First-principles data

[PBEsol on HSE06 geometries] amorphous HfO2 on an amorphous In2O3 substrate, N on O's site with added H (charge +6; 4.6 Å into the amorphous In2O3 from the interface; nearest its centre are O at 1.5 Å, H at 1.7 Å and N at 1.7 Å) in a stack (remark: atoms' shifts narrowly missed their lab check; one small model of the interface; includes a wider rearrangement of the stack; an unsure alignment; atoms move off their sites): change in initial-state O 1s binding energy caused by the defect at one atom 4.0 Å from its centre = 0.67 eV, change in initial-state In 3d binding energy caused by the defect at one atom 4.1 Å from its centre = 0.08 eV, change in initial-state O 1s binding energy caused by the defect at one atom 4.1 Å from its centre = -0.01 eV, change in initial-state O 1s binding energy caused by the defect at one atom 4.2 Å from its centre = 0.44 eV, change in initial-state In 3d binding energy caused by the defect at one atom 4.3 Å from its centre = 0.48 eV
[PBEsol on HSE06 geometries] SiO2 on (1-100)-oriented GaN, O vacancy (charge 0; 4.3 Å into the amorphous SiO2 from the interface; nearest its centre are Si at 1.2 Å, Si at 1.3 Å and O at 2.2 Å) in a stack (remark: atoms' shifts narrowly missed their lab check; one small model of the interface): change in initial-state O 1s binding energy caused by the defect at one atom 3.5 Å from its centre = -0.05 eV, change in initial-state O 1s binding energy caused by the defect at one atom 3.6 Å from its centre = -0.05 eV